Simulation summary

We ran PBE on zinc replacing copper (site 4 of 4) in CuI in R3m (doped with 6.25% zinc) (remark: doubtful: the moment doesn't fit the electron count, so bands are partly filled on this k-mesh) and found that its net spin magnetisation per cell is 0.556 Bohr magnetons and its maximum atom-resolved spin moment is 0.335 Bohr magnetons.
We ran PBE on the NaCl-type NdO(001) surface (5.0 Å slab) and found that its mean nearest-neighbour distance is 2.421 angstrom, its film thickness measured between the outermost atomic centers is 2.466 angstrom and its shortest interatomic distance is 2.421 angstrom.
We ran LDA on the CuAu-type NiPt(110) surface (7.7 Å slab) and found that its DOS within ~0.2 eV of EF is 1.734 states/eV per atom, its degree of spin polarisation around EF is -50.65 % and its maximum atom-resolved spin moment is 0.753 Bohr magnetons.
When Br substituting for S (next to 1 Zr) in Pb2ZrTiO4S2 in I4mm (1 in 6) is calculated with PET-OMat-S (machine-learned potential), the energy of substitution is 0.43 eV.
When orthorhombic ZnAs is calculated with PW91 (remark: doubtful: it includes the strain energy of another functional's geometry), the formation enthalpy is -0.13 eV atom⁻¹.
We ran PBE0 on neutral sodium on the arsenic site in NaZnAs in P4/nmm (+2.25% biaxial strain in the (001) plane, 24-atom supercell) and found that its net spin magnetisation per cell is 0.000 Bohr magnetons and its maximum atom-resolved spin moment is 0.000 Bohr magnetons.
We ran PBEsol on a neutral P vacancy (next to 2 Mo and 4 Ta) in TaWMoP3 in Amm2 (30-atom cell) and found that its average outward breathing displacement of the defect's nearest neighbours is -0.003 angstrom and its largest host-atom relaxation distance is 0.072 angstrom.
When a (11-20) slab of niccolite (NiAs) (3.6 Å slab) is calculated with PBEsol, the γ_surf is 0.83 J/m2.
When a free-standing 2D crystal of MoSSe in P-3m1 (4 layers thick) is calculated with PET-OMat-S+D3(BJ) (machine-learned potential), the cleavage energy is 0.57 J/m2.
When Fe substituting for Zn (site 2 of 4) in MgZnO2 in Cm (25% Fe) is calculated with PBE (remark: doubtful), the unit cell dimension a is 21.69 angstrom.
We ran r2SCAN on sulfur replacing phosphorus in B3N2P in P3m1 (site fraction 1/4) and found that its unit cell dimension a is 2.763 angstrom, its c-axis length is 6.977 angstrom, its doped-site bond distance d_avg, averaged over the 4 nearest neighbours is 1.887 angstrom and its ΔV/V (per-atom volumes) is -0.699 %.
We ran r2SCAN on AlB3P2Sb2 in Cmm2 and found that its unit cell dimension a is 7.164 angstrom, its b-axis length is 7.325 angstrom and its c-axis length is 5.198 angstrom.
We ran vdW-DF-C09 on the fcc Ir(001) surface (3.8 Å slab) (remark: doubtful: it includes the strain energy of another functional's geometry) and found that its γ_surf is 4.01 J/m2.
We ran MACE-MPA-0 (machine-learned potential) on the (10-10) surface of WN in P63mc (10.0 Å film) and found that its γ_surf is 1.82 J/m2.
We ran revPBE on neutral cadmium on the aluminum site in ZnCdAl4O8 in F-43m (relative to the pure elements, supercell of 28 atoms) (remark: doubtful: it includes the strain energy of another functional's geometry) and found that its formation energy is 7.49 eV.
When a neutral sodium vacancy defect (site 2 of 2) in Na2Zn3Te4 in P-43m (relative to the pure elements, supercell of 36 atoms) is calculated with PBE (remark: doubtful: it includes the strain energy of another functional's geometry), the formation energy is 0.75 eV.
We ran revPBE+D3(BJ) on the Si2CGe(11-20) surface in R3m (7.1 Å slab) (remark: doubtful: it includes the strain energy of another functional's geometry) and found that its γ_surf is 1.52 J/m2.
When Y3In4AlN8 in C222 is calculated with PBEsol, the mean atomic volume is 12.8 Å3/atom.
When the hcp Cu(10-11) surface (5.9 Å slab) is calculated with PBE, the γ_surf is 1.37 J/m2. Experimentally, Cu (Fm-3m) has a mean surface energy of 1.67 J/m² (solid-vapour, used for boundary data at 1065 C).
We ran r2SCAN on the hexagonal Ni2P(10-10) surface (20.1 Å slab) (remark: doubtful: it includes the strain energy of another functional's geometry) and found that its γ_surf is 1.31 J/m2.
We ran MACE-MPA-0 (machine-learned potential) on Si2CO6 in C2 and found that its formation enthalpy is -2.27 eV atom⁻¹.
When the In2AlAs2Sb(010) surface in Imm2 (6.4 Å slab) is calculated with PBE (remark: doubtful: the gap is so narrow that the bands may be crossed or inverted), the theoretical energy band gap is 0.05 eV.
We ran PBE on Hf2Ti2C3N in R3m and found that its DOS within ~0.4 eV of EF is 0.189 states/eV per atom.
When the (001) surface of AgTaS3 in Pnma (12.3 Å film) is calculated with PET-OMat-S+D3(BJ) (machine-learned potential), the γ_surf is 0.32 J/m2.